Simulation summary

Task: estimate the PBEsol result for CdCu2SiTe3S (space group Pc).
Answer: excess enthalpy over a mechanical mixture of Pmn21 Cu2CdSiS4 and Pmn21 Cu2CdSiTe4 22.34 meV atom⁻¹